DFT results

1. EuCuTeF (P4/nmm), (100) surface, ending in EuCuTeF over EuCuTeF: r2SCAN meta-GGA moment within spheres of topmost atoms (Eu) 6.72 μB
2. ordered In₁.₇₅Ga₀.₂₅O₃ (C2/c), F dopant on an O site, Wyckoff position 8f (0.13, 0.37, 0.04), at the chemical potential limit most favorable to the defect: r2SCAN with HSE06 band edges (remark: Its formation energy is below zero at every Fermi level, so either the crystal takes up this defect in bulk, or a competing phase that would limit it isn't listed) formation energy with Fermi level in mid gap -1.61 eV
3. o'-P2O5 (Pnma), interstitial Li, in the growth that favours it most: r2SCAN+rVV10 with HSE06 band edges formation energy with Fermi level in mid gap 1.06 eV
4. Cu3Sn (Cmcm), (130) surface, ending in half a plane of Cu over half a plane of Sn, Cu, Cu, CuSn, 2 Cu, Cu, Cu, 2 Cu, 2 Sn, 2 Cu, Cu, Cu, 2 Cu, CuSn, Cu, Cu, 2 Sn, 2 Cu and Cu: r2SCAN meta-GGA work function 4.5 eV
5. Mn₃In₂F₈ (C2/m): r2SCAN+U+rVV10 exfoliation energy 11.3 meV/Å², exfoliation energy 31 meV/atom, layer ionisation energy 5.92 eV, layer electron affinity 2.02 eV, layer thickness between outermost nuclei 5.07 Å
6. MnVS₄ (C2/m): r2SCAN+rVV10 energy of formation -0.9 eV per atom
7. wurtzite zinc selenide (P6₃mc), F dopant on a Se site, optimal growth conditions for forming the defect: r2SCAN with HSE06 band edges formation energy with Fermi level at valence band top (charge +1) -0.02 eV, formation energy with Fermi level at valence band top (charge 0) 2.28 eV, formation energy with Fermi level at valence band top (charge -1) 3.80 eV
8. Cs2Al2As2O7 (Imm2), (110) surface, ending in half a plane of CsO2 over As: r2SCAN meta-GGA filled surface states above valence top 1.12 eV, empty surface states below conduction bottom 1.77 eV, tensile surface stress averaged over directions 0.7 N/m
9. alpha-B (R-3m), neutral B vacancy, site 18h at 0.14 0.86 0.14, B-rich: r2SCAN meta-GGA unrelaxed formation energy 4.06 eV
10. Y₃Ni₂Ge₃ (100) (Cmcm), terminated by Y₃Ni₂Ge₃ over Y₃Ni₂Ge₃: r2SCAN meta-GGA work function 3.9 eV
11. IGZO (P2/m), missing Zn atom neighboring a N dopant on an O site, modeled as an ordered alloy: PBE0 (remark: N_O–v_Zn(+2) can rearrange into a lower defect; the host may rearrange around N_O–v_Zn(+2); N_O–v_Zn can rearrange into a lower defect; N_O(+4) may not be converged) binding energy (positive if they attract) (N_O(+4) + v_Zn(-2) → N_O–v_Zn(+2)) 4.59 eV
12. MnSe₂O₅ (110) (C2/c), terminated by Se over O: r2SCAN+U moment within spheres of topmost atoms (Mn) 4.21 μB
13. wurtzite GaN (P63mc), As on N's site next to interstitial F: r2SCAN meta-GGA (remark: the host may rearrange around As_N–F_i(+1); As_N–F_i can rearrange into a lower defect; F_i can rearrange into a lower defect) binding energy (positive if they attract) (As_N(0) + F_i(+1) → As_N–F_i(+1)) 1.67 eV
14. Bi₂₅GaO₃₉ (P1), Bi on the Ga site: r2SCAN with HSE06 band edges (remark: further charges may be stable) transition level above valence band (+2/+1) 1.27 eV, transition level below conduction band (+2/+1) 2.16 eV, transition level above valence band (+1/0) 1.30 eV, transition level below conduction band (+1/0) 2.12 eV
15. tetragonal barium titanate (P4mm), Cu dopant on a Ba site: DD-RSH-CAM (remark: By its imaginary polar vibration the perfect crystal would distort at 0 K, and these numbers are for the undistorted form) zero phonon line (electron capture at charge +1) 3.65 eV, relaxation energy (electron capture at charge +1) 1.40 eV, mean phonon energy (electron capture at charge +1) 77 meV, lower bound on the Huang Rhys factor (electron capture at charge +1) 18.1, classical barrier to nonradiative capture (electron capture at charge +1) 0.90 eV, emission peak if radiative (electron capture at charge +1) 2.25 eV
16. 4BS (tetrabasic lead sulfate), Cu interstitial defect: HSE06 hybrid DFT transition level above valence band (+2/+1) 0.83 eV, transition level below conduction band (+2/+1) 2.61 eV, transition level above valence band (+1/0) 2.87 eV, transition level below conduction band (+1/0) 0.57 eV, transition level above valence band (0/-1) 2.90 eV, transition level below conduction band (0/-1) 0.55 eV
17. Co₂CrGa (Fm3̄m), Co_Cr + Cr_Co antisite pair, charge: 0: r2SCAN meta-GGA energy to exchange two nearby atoms -0.05 eV
18. Ca₅Zn₄ (001) (C2/m), terminated by half a layer of Ca over CaZn: r2SCAN meta-GGA tensile surface stress averaged over directions 0.7 N/m
19. ZnPt3O6 (Cmmm): r2SCAN meta-GGA volume 11 Å³ per atom
20. Y3Al5O12, C migration by the interstitial mechanism, garnet, charge -2: RPA+ on HSE06's orbitals (remark: this method missed its lab check) migration barrier (in all three dimensions) 1.42 eV
21. AgCu₂NbSe₄ (P4̄2m), Ag on the Cu site, optimal growth conditions for forming the defect: r2SCAN+rVV10 with HSE06 band edges formation energy with Fermi level in mid gap 0.16 eV
22. rubidium tetrathiotungstate (101) (Pnma), terminated by Rb over 2 S and S: r2SCAN+rVV10 surface energy 0.3 J/m²
23. yavapaiite-type BaGe(PO₄)₂ (C2/m), missing O atom, Wyckoff site 4i, x = 0.32, y = 0, z = 0.88: r2SCAN with HSE06 band edges (remark: further charges may be stable) transition level above valence band (+2/0) 2.70 eV, transition level below conduction band (+2/0) 3.84 eV
24. Ta₃SiN₄ (210) (Pm3̄m), terminated by TaSiN₂ over Ta₂N₂: r2SCAN meta-GGA work function 4.2 eV